{"formula": "cubic FeIn4", "sg": "Im-3m", "case": "spin-parallel state", "xc": "PBEsol+SOC", "net spin moment [Bohr magnetons per atom]": 0.36}
{"formula": "FeCo2Ni9", "sg": "P4/mmm", "case": "at 4 GPa", "xc": "r2SCAN+rVV10", "net spin moment [Bohr magnetons per atom]": 1.13}